Ti4Mo2Si3C3 (C2/c) by r2SCAN → resistivity times mean free path along worst axis 24.6 ×10⁻¹⁶ Ω m²